DFT results

1. gaseous tBuF⁺, doublet, cation of: tert-butyl fluoride: ωB97X-D3(BJ) Hirshfeld spin population on the C atom that bears no H 0.21, Hirshfeld spin population on the F atom 0.11